According to r2SCAN meta-GGA, orthorhombic PbHgLu in Cmmm has a net magnetization of 0.0 μB/atom.
At the r2SCAN meta-GGA level, tetragonal Ir3Hf2Ca in P4/mmm (remark: the magnetic order is undecided) shows a net magnetization of 0.0 μB/atom.
According to HSE06 hybrid DFT, enargite Cu3AsS4 has a net magnetization of 0.0 μB/atom.
At the r2SCAN meta-GGA level, cubic CaF2 shows a net magnetization of 0.0 μB/atom.